Computed values

1. NiHg2S in R3m: r2SCAN meta-GGA theoretical density 9.78 g/cm3, E_compound − E_competing phases 134 meV per atom, atomization energy per atom 2.24 eV per atom, DOS at E_F 0.31 per eV per atom
2. Rb4Ag13 in R-3m, rhombohedral: r2SCAN+rVV10 theoretical density 6.87 g/cm3, E_compound − E_competing phases 100 meV per atom, atomization energy per atom 2.52 eV per atom, DOS at E_F 0.31 per eV per atom
3. Zr2Pt7Au in C2/m: r2SCAN meta-GGA theoretical density 17.77 g/cm3, E_compound − E_competing phases 17 meV per atom, atomization energy per atom 6.32 eV per atom, DOS at E_F 0.34 per eV per atom
4. In2Ge2O7 in Fd-3m: r2SCAN meta-GGA theoretical density 6.98 g/cm3, E_compound − E_competing phases -8 meV per atom, atomization energy per atom 4.76 eV per atom
5. CsLa4Ni9ZnGe10 in I-4m2, tetragonal: r2SCAN meta-GGA theoretical density 7.08 g/cm3, E_compound − E_competing phases 50 meV per atom, atomization energy per atom 4.51 eV per atom, DOS at E_F 0.73 per eV per atom
6. Ba2PdO3 in Immm: r2SCAN+rVV10 theoretical density 6.88 g/cm3, E_compound − E_competing phases -67 meV per atom, atomization energy per atom 5.16 eV per atom
7. Cd6InO8 in Fm-3m, cubic: r2SCAN meta-GGA theoretical density 7.50 g/cm3, E_compound − E_competing phases 92 meV per atom, atomization energy per atom 3.33 eV per atom, DOS at E_F 0.53 per eV per atom
8. Sc3V7C8 in I4/m, tetragonal: r2SCAN meta-GGA theoretical density 4.97 g/cm3, E_compound − E_competing phases 17 meV per atom, atomization energy per atom 6.52 eV per atom, DOS at E_F 0.32 per eV per atom
9. NaLi4CuCo3Si3O12 in Pc: r2SCAN+U theoretical density 3.68 g/cm3, E_compound − E_competing phases 35 meV per atom
10. Co2Ni3P3 in I-4m2, tetragonal: r2SCAN meta-GGA theoretical density 6.48 g/cm3, E_compound − E_competing phases 37 meV per atom, atomization energy per atom 4.67 eV per atom, DOS at E_F 0.57 per eV per atom
11. TiV2Tc2Co in P-3m1, trigonal: r2SCAN meta-GGA theoretical density 8.32 g/cm3, E_compound − E_competing phases 35 meV per atom, atomization energy per atom 5.61 eV per atom, DOS at E_F 0.42 per eV per atom
12. Sr6P3N in R-3, rhombohedral: r2SCAN+rVV10 theoretical density 3.36 g/cm3, E_compound − E_competing phases 54 meV per atom, atomization energy per atom 3.83 eV per atom
13. FrMgSb in P63/mmc, hexagonal: r2SCAN meta-GGA theoretical density 4.80 g/cm3, E_compound − E_competing phases 122 meV per atom
14. FeAlB2As4O16 in I-4: r2SCAN+U theoretical density 3.32 g/cm3
15. Cu2S (dicopper sulfide) in Cmcm, orthorhombic: r2SCAN meta-GGA theoretical density 5.44 g/cm3, E_compound − E_competing phases 20 meV per atom, atomization energy per atom 3.78 eV per atom, DOS at E_F 0.03 per eV per atom; vs measured: Cu2S (chalcocite, P21/c): density = 5.6 g/cm³ (293 K); Cu2S (phase not stated): cohesive energy = 3.55 eV per atom (heats of formation)
16. Ca3BeV12O32 in Cm, monoclinic: HSE06 hybrid DFT theoretical density 3.20 g/cm3, E_compound − E_competing phases 51 meV per atom
17. ordered Sn0.125Si0.875 in P-43m, cubic: r2SCAN meta-GGA theoretical density 3.02 g/cm3, E_compound − E_competing phases 81 meV per atom, atomization energy per atom 4.41 eV per atom
18. Ti2HgH in P4/nmm, tetragonal: r2SCAN meta-GGA theoretical density 8.56 g/cm3, E_compound − E_competing phases 84 meV per atom, atomization energy per atom 3.25 eV per atom, DOS at E_F 0.48 per eV per atom
19. Na4MgGa2SnO8 in P2/m, monoclinic: r2SCAN+rVV10 theoretical density 4.90 g/cm3, E_compound − E_competing phases 13 meV per atom, atomization energy per atom 4.57 eV per atom
20. K2Nb6P3S6 in P-62m, hexagonal: r2SCAN meta-GGA theoretical density 4.59 g/cm3, E_compound − E_competing phases 9 meV per atom, atomization energy per atom 5.33 eV per atom, DOS at E_F 0.17 per eV per atom
21. zinc blende magnesium telluride: r2SCAN meta-GGA theoretical density 3.73 g/cm3, E_compound − E_competing phases -524 meV per atom, atomization energy per atom 3.05 eV per atom; vs measured: MgTe (phase not stated): cohesive energy = 2.86 eV per atom (heats of formation); MgTe (wurtzite, P63mc): density = 3.85 g/cm³
22. Cu3MgCdIn3Si4S16 in P-4, tetragonal: r2SCAN meta-GGA theoretical density 3.45 g/cm3, E_compound − E_competing phases 10 meV per atom, atomization energy per atom 3.91 eV per atom
23. NbTe2 in P63/mmc: r2SCAN+rVV10 theoretical density 6.89 g/cm3, E_compound − E_competing phases -49 meV per atom, atomization energy per atom 4.43 eV per atom, DOS at E_F 0.31 per eV per atom; vs measured: NbTe2 (C2/m): density = 7.6 g/cm³
24. BaPaReN4 in P4/nmm, tetragonal: r2SCAN+rVV10 theoretical density 10.04 g/cm3, E_compound − E_competing phases 59 meV per atom, atomization energy per atom 6.28 eV per atom, DOS at E_F 0.50 per eV per atom
25. PbMnO3 (lead manganite) in R-3, rhombohedral: r2SCAN meta-GGA theoretical density 6.53 g/cm3, atomization energy per atom 4.68 eV per atom
26. Ir3Sn7 in Im-3m: DFT-LDA theoretical density 11.56 g/cm3, E_compound − E_competing phases -15 meV per atom, DOS at E_F 0.12 per eV per atom
27. Cs2TcO3F3 in P63mc: r2SCAN meta-GGA theoretical density 4.37 g/cm3, E_compound − E_competing phases -39 meV per atom, atomization energy per atom 4.41 eV per atom
28. Hf2Ni3PdAl2 in Pn-3m, cubic: r2SCAN meta-GGA theoretical density 9.94 g/cm3, E_compound − E_competing phases 51 meV per atom, atomization energy per atom 5.40 eV per atom, DOS at E_F 0.63 per eV per atom
29. Lu5Co6Ni5 in Imm2: r2SCAN meta-GGA theoretical density 10.98 g/cm3, E_compound − E_competing phases 41 meV per atom, atomization energy per atom 4.86 eV per atom, DOS at E_F 0.61 per eV per atom
30. Sc2Mo3O12 in P-421m: r2SCAN meta-GGA theoretical density 3.70 g/cm3, E_compound − E_competing phases 53 meV per atom, atomization energy per atom 6.09 eV per atom
31. AgBeGaTe3 in P212121: r2SCAN+rVV10 theoretical density 5.56 g/cm3, E_compound − E_competing phases 60 meV per atom, atomization energy per atom 3.23 eV per atom
32. β-selenious anhydride: r2SCAN+rVV10 theoretical density 4.41 g/cm3, E_compound − E_competing phases -194 meV per atom, atomization energy per atom 3.55 eV per atom; vs measured: SeO2 (selenolite, P42/mbc): density = 4.162 g/cm³